Simulation summary

With r2SCAN, from the optical spectrum, we obtain for niobium indium carbide MAX phase (wavelength: 633, thickness: 10) a free-carrier plasma energy of 4.24 eV. With r2SCAN, from the optical spectrum, we obtain for orthorhombic Sc3CoC4H (Immm) (wavelength: 633, thickness: 10) a free-carrier plasma energy of 2.60 eV. Calculations on monoclinic Hf2OsP2Rh (P21/m) (wavelength: 633, thickness: 10) with r2SCAN, from the optical spectrum yield a free-carrier plasma energy of 2.34 eV. Calculations on trigonal Ca2N2Y (P-3m1) (wavelength: 633, thickness: 10) with r2SCAN, from the optical spectrum yield a free-carrier plasma energy of 2.40 eV.